Computed values

formula & case & method & magnitude of the dipole moment [D] \\
\hline
gaseous IrI & name: iridium monoiodide & ωB97M-V without VV10//ωB97X-D3(BJ) & 2.97 \\